r2SCAN meta-GGA run on (3 3 1) cubic Hf2IrZn surface (Fm-3m) finished: specific surface energy = 1.53 J/m2
r2SCAN meta-GGA run on Co2VSi (Fm-3m), (111) surface finished: specific surface energy = 2.73 J/m2